Computed values

Within r2SCAN meta-GGA, trigonal HfLaSbO6 in P312 (under biaxial strain of -0.5% in the (11-20) plane) is found to have a volume of 14.3 Å³/atom.